| Compound | Method | Remark | E(singlet) − E(triplet) [kJ mol⁻¹] |
|---|---|---|---|
| gaseous Co(OH)(CO)2 | PW6B95-D3(BJ)//ωB97X-D3(BJ) | the singlet is spin-contaminated, so the true gap may be twice this | 34.5 |